First-principles data

Crystal & Space group & System & Method & Volume [Å³/atom] \\
\hline
VFeSi & Pnma & - & r²SCAN & 12.4 \\
MgScNH2 & P3m1 & - & r²SCAN & 9.7 \\
Cu$_{2}$Ni$_{3}$S$_{4}$ & P$\bar{4}$3m & - & r²SCAN+rVV10 & 15.4 \\
monoclinic double perovskite Lu$_{2}$NiMnO$_{6}$ & - & - & r²SCAN+U & 10.5 \\
WOs3 & P63/mmc & - & r²SCAN & 14.4 \\
Nb$_{2}$MoO$_{6}$ & P2$_{1}$/c & - & r²SCAN & 11.5 \\
LiNiB$_{6}$ & Cmce & ISPIN = 1 & r²SCAN & 8.0 \\
MgGa2TiO6 & P2/c & - & r²SCAN+rVV10 & 10.4 \\
CaMg$_{4}$Te$_{5}$ & I$\bar{4}$ & - & r²SCAN+rVV10 & 35.2 \\
GeTeSe & P21/c & - & r²SCAN+rVV10 & 30.9 \\
CaCu$_{3}$MnTc$_{3}$O$_{12}$ & R$\bar{3}$ & - & r²SCAN+U & 10.3 \\
CsFe$_{3}$Mo$_{2}$O$_{11}$ & P321 & - & r²SCAN+U & 16.1 \\
ZnB4Sb3 & P1 & - & r²SCAN+rVV10 & 17.0 \\
WMo$_{2}$N & Pmma & - & r²SCAN & 13.0 \\
ZnGa$_{2}$SiAs$_{4}$ & I$\bar{4}$ & - & r²SCAN & 22.1 \\
Sc$_{3}$Co$_{3}$RuPd$_{2}$In$_{3}$ & Imm2 & - & r²SCAN & 16.3 \\